DFT results

According to HSE, H(i)–F(i) in monoclinic zirconia (charge -1, spin 1/2, about C1 symmetry, nucleus: Zr with 7 O at 2.06 to 2.23 Å, 3.42 Å from the atom with the most spin) (remark: hardly checked against measurements for such a metal; this charge is never the stable one; the orbital term is left out, and may be large; the isotropic part lacks core polarization) has a b(⁹¹Zr) (axial hf coupling, A∥ = a + 2b) of 0.93 MHz.
At the r2SCAN on HSE06 geometries level, a vacancy of Hf in HfZrO4 (Pc) (polar orthorhombic phase, Hf and Zr in alternate (001) planes, charge -1, spin 1/2, about C1 symmetry, nucleus: Zr with 7 O at 2.04 to 2.29 Å, 5.12 Å from the atom with the most spin) (remark: the state is in doubt; the isotropic part lacks core polarization; in a test radical the isotropic part was over 25% off the all-electron value) shows a b(⁹¹Zr) (axial hf coupling, A∥ = a + 2b) of -0.09 MHz.